First-principles data

BEEF-vdW predicts that WNb5Al2 in P-4m2 has a density of states within about 0.2 eV of the Fermi energy of 1.270 states/eV per atom. r²SCAN predicts that Ru2Sr3S7 in I4/mmm, #139 has a density of states within about 0.4 eV of the Fermi energy of 0.832 states/eV per atom. vdW-DF3-opt1 predicts that PbSi4C4Sn in Cm, #8 has a density of states within about 0.2 eV of the Fermi energy of 0.144 states/eV per atom. PBEsol+U predicts that FeIn2SnO6 in R-3 (spins ferromagnetic) has a magnetic moment of 0.43 μ_B/atom. rev-vdW-DF2 predicts that Cu4HfZrSe6 in Pm (+1.6% uniaxial strain along [010]) has a volume of 21.7 A^3/atom. PET-OMat-S (machine-learned potential) predicts that GaAl2CuMo2 in I4/mmm, #139 has an E_f of -0.01 eV atom⁻¹. PBEsol predicts that TaMg5O6 in C2/m, #12 (remark: doubtful: a missing or small moment may come from starting with too little spin, or none) has a B0 of 151 GPa. PET-OMat-S (machine-learned potential) predicts that Mg2Sn2PbTe5 in I4mm, #107 has a volume of 31.2 A^3/atom.